DFT (r2SCAN) predicts that the (100) surface of Mn6FeSnN2 in Fm-3m has a surface energy per unit area of 1.30 J/m2.